Q: What does rev-vdW-DF2 give for atomic O adsorbed on Mo(110) precovered with 1.1 PhMe per nm² (1.75 nm² cell)?
A: The shortest bond from adsorbate O to surface Mo is 2.05 Å.